First-principles data

Formula, Symmetry, Method, Result
AlSO2Cl3, "P-1, triclinic", r2SCAN+D4, lattice energy (E_latt) 121.9 kJ mol⁻¹
HfCuTlS3, "Cmcm, orthorhombic", r2SCAN meta-GGA, mass density 7.00 g/cc; energy above the convex hull of competing phases -66 meV/atom; cohesion energy 4.70 eV/atom